Calculated properties

* C2F6Hg2O6S2 [P-1], at 1.5 GPa: r²SCAN+D3(BJ) (remark: doubtful) hole effective mass (harmonic mean over directions) 5.047 m₀
* Au5Rh3 [I-4m2]: hybrid DFT (HSE06) (remark: doubtful: it includes the strain energy of another functional's geometry) E_f 0.2 eV atom⁻¹
* CdPb3SSe3 [Imm2], +2% uniaxial deformation along [100], cell otherwise fixed: DFT (PBEsol) hole effective mass (harmonic mean over directions) 0.246 m₀
* Ga2CdSiO6 [P-6m2]: r²SCAN+D4 electronic DOS in a window of about ±0.2 eV centered on the Fermi energy 0.060 states/eV per atom